1. HfO₂(1̄11) (monoclinic, clean surface), surface Hf atom (bonded to 6 O, and to F of the adsorbate; 1.3 Å below the adsorbate-free surface's top heavy atom; one of 2 alike) beside intact adsorbed BF3, surface coverage 0.76 nm⁻²: r2SCAN on r2SCAN+rVV10 geometries Bader effective charge of hafnium in the ground state 2.67 e, net Bader charge of the core-ionized hafnium atom, core-hole charge included 2.81 e, max–min spread in initial-state Hf 4f7/2 chemical shifts among like atoms 0.09 eV
2. monoclinic zirconium oxide, complex formed by a Hf atom occupying a Zr lattice site and a missing O atom, charge +2, on the O site with 3 Zr at 2.05 to 2.16 Å, atom: Hf with 6 O at 2.02 to 2.14 Å, part of the defect: DFT (r2SCAN) ground-state partial charge on hafnium from Bader analysis 2.61 e
3. molybdenum monocarbide [#187], Hf atom occupying a Mo lattice site: DFT (r2SCAN) partial charge on hafnium from Bader analysis 1.87 e, local magnetic moment on Hf 0 μ_B, relaxation volume ΔV_rel 4.6 Å3, minimum Hf-C distance 2.27 Å, minimum Hf-Mo distance 2.83 Å
4. bare wurtzite ZnO(10-10), Hf atom (bonded to 4 Cl, and to 2 O of the surface) of intact adsorbed HfCl4, coverage 0.75 per nm²: r2SCAN on r2SCAN+rVV10 geometries Bader effective charge of hafnium in the ground state 2.46 e